PBEsol gives a neutral tellurium-site vacancy (site 1 of 3) in hexagonal ZnTe (zinc telluride) (space group P63mc) (36-atom supercell) a mean outward NN displacement Δr around the defect of -0.107 angstrom and a displacement d_max of the most displaced host atom of 1.170 angstrom.
PBE0 gives a neutral Cu interstitial in HfGeZrTiO8 (space group C2) (24-atom cell) (remark: doubtful) a calculated largest spacing between adjacent energy levels near the Fermi level of 2.569 eV.
PBEsol predicts that zinc-site manganese (site 4 of 4) in monoclinic CdO3Zn2 (space group Cm) (x_Mn = 12.5%) (remark: doubtful: the moment doesn't fit the electron count, so bands are partly filled on this k-mesh) has a calculated largest spacing between adjacent energy levels near the Fermi level of 0.257 eV and a calculated HOMO-LUMO energy gap ΔE_HL of 0.000 eV.
SevenNet-l3i5 (machine-learned potential) gives Ga2Al2GeO8 (space group C2/m) an E_f of -2.26 eV per atom.
PBE gives iron-site molybdenum in C15 Fe2Hf (space group Fd-3m) (1 out of 16) a N(E) within ~0.4 eV of E_F of 0.802 states/eV per atom, a degree of spin polarisation around E_F of -4.76 %, a net spin magnetic moment per cell of 24.32 μ_B and a highest spin magnetic moment among all atomic sites of 2.047 μ_B.
PBE predicts that monoclinic ordered Zr0.6Ti0.4C (space group C2/m) has an average volume per atom of 12.0 Å3/atom.
PBE gives monoclinic AlGaO3 a closest atom–atom distance of 1.776 angstrom.
HSE06@PBE predicts that CuPt-ordered Ga0.5Al0.5As(11-20) (space group R3m) (8.1 Å slab) has an EA of 3.78 eV.
PET-OMat-S (machine-learned potential) predicts that tetragonal GaGePt12Sn2 (space group I4/mmm) has a largest normal-mode wavenumber at the simulation cell's Brillouin-zone center of 181.8 cm^-1 and a ΔH_mix relative to Pt6GaSn (P4/mmm) and Pt6GeSn (P4/mmm) of -4.844 meV/atom.
PBE gives tetragonal ordered Hf0.5Ti0.5O2(100) (space group I-4m2) (3.9 Å slab) an average nearest-neighbor distance of 1.904 angstrom, a height difference between the highest and lowest nuclei in the film of 3.260 angstrom and a closest atom–atom distance of 1.790 angstrom.
PBEsol predicts that monoclinic Al4GeO8 (space group C2/m) has an E_f of -2.78 eV per atom.
PBE predicts that monoclinic ordered ZrAs1.5P0.5 (space group Pm) has a N(E) within ~0.4 eV of E_F of 0.185 states/eV per atom.
PBEsol gives the (11-20) surface of CdGeN2 (space group P3m1) (8.2 Å film) (remark: doubtful: the gap is so narrow that the bands may be crossed or inverted) a calculated direct gap E_g,dir of 0.180 eV.
SevenNet-0 (machine-learned potential) gives tetragonal Sc2Se2Te (space group I-4m2) an E_f of -1.36 eV per atom.
PBEsol gives rhombohedral CdHg3STe3 (space group R3m) an average volume per atom of 32.1 Å3/atom.
r2SCAN gives hafnium-site lead in rhombohedral C3Hf2NZr2 (space group R-3m) (1 out of 8) a N(E) within ~0.4 eV of E_F of 0.186 states/eV per atom.
PBEsol predicts that the (001) surface of AuBe (space group P213) (4.7 Å film) has a N(E) within ~0.2 eV of E_F of 0.379 states/eV per atom.
PBE gives rhombohedral Ag2O6SbTa (space group R-3) a B_0 of 173 GPa.
LDA gives orthorhombic GaIn2Sb3(010) (space group Imm2) (6.8 Å slab) (remark: doubtful: it includes the strain energy of another functional's geometry) a surface formation energy of 0.58 J/m2.
WC predicts that 2H-zinc selenide(10-10) (13.8 Å slab) has an EA of 4.06 eV. When ZnSe (F-43m) is measured, the electron affinity is 3.9 eV.
PBE predicts that nickel-site copper (site 1 of 3) in monoclinic FeNi5O6 (space group C2/m) (1 out of 10) (remark: not the ground state) has a highest spin magnetic moment among all atomic sites of 3.601 μ_B.
HSE06@PBE gives silicon-site boron (site 3 of 4) in triclinic SiO2 (silica) (space group P1) (1 out of 16) a calculated largest spacing between adjacent energy levels near the Fermi level of 5.732 eV, a calculated HOMO-LUMO energy gap ΔE_HL of 1.615 eV, a net spin magnetic moment per cell of 1 μ_B and a highest spin magnetic moment among all atomic sites of 0.236 μ_B. In experiments on undoped SiO2 (phase not stated), the band gap is 8.95 eV.
PET-OMat-S (machine-learned potential) predicts that tetragonal ordered In0.75Ga0.25Te (space group I422) has an E_f of -0.27 eV per atom.
r2SCANh predicts that a neutral zinc-site vacancy in tetragonal ZnGeP2 (zinc germanium phosphide) (space group P-4m2) (32-atom supercell) has a calculated largest spacing between adjacent energy levels near the Fermi level of 0.587 eV, a calculated HOMO-LUMO energy gap ΔE_HL of 0.000 eV, a net spin magnetic moment per cell of 0.002 μ_B and a highest spin magnetic moment among all atomic sites of 0.000 μ_B. Experimentally, undoped ZnGeP2 (I-42d) has a band gap of 2.1 eV (single crystal, 300 K).